- RhPd2 in P-3m1, #164: DFT-r2SCAN net magnetization 0.69 Bohr magnetons per atom
- CuGeAsTe(0001) surface in R3m, #160: RPBE (remark: relaxed again to a volume 9% larger than its try's) E_ads(H) from RPBE 0.18 eV
- Ac (actinium) in Fm-3m, #225: DFT-r2SCAN calculated bandgap 0.00 eV
- Cs2Ba2(CO3)3 in I213, #199: DFT-r2SCAN rigidity modulus 15 GPa, modulus of elasticity 41 GPa
- TiSn2O6 in P42/mnm, #136: DFT-r2SCAN crystallographic density Dx 6.10 g cm⁻³, ΔE vs. competing phases 33 meV atom⁻¹, cohesive energy (E_coh) 5.46 eV atom⁻¹
- MgNi2O4(001) surface in I41/amd, #141: r2SCAN+U+rVV10 ionization potential (IP) 5.84 eV
- LiCu2 in Fd-3m: DFT-r2SCAN mean atomic volume 13.3 Å3/atom
- Na2AgP in P63/mmc, #194, neutral silver vacancy: DFT-r2SCAN M_tot(with vacancy) − M_tot(pristine) 0.00 μ_B
- La3IrGe2 in Pnma: DFT-r2SCAN mean atomic volume 26.8 Å3/atom
- Li2ZnSiO4 (lithium zinc silicate) in Pmn21, #31: a calculation of effective masses (r2SCAN on HSE06's structure, without spin-orbit coupling) splitting between the spin-up and spin-down conduction band minima 0.00 eV, energy separation to the next conduction band at the CBM 2.72 eV, minimum splitting between the top two valence bands near the VBM 0.10 eV, hole effective mass in the lightest direction 2.22 m0, hole effective mass in the heaviest direction 22.78 m0, energy separation between the VBM and the opposite-spin valence band edge 0.00 eV
- SrNiO3 (strontium nickelate) in P6322, #182: r2SCAN+U calculated bandgap 1.85 eV
- orthorhombic lutetium molybdate, gallium on the lutetium site: the study of a defect (r2SCAN, against HSE06's band edges, with one trapped carrier's self-interaction removed) E_form (mid-gap Fermi level, growth conditions favoring the defect) 0.35 eV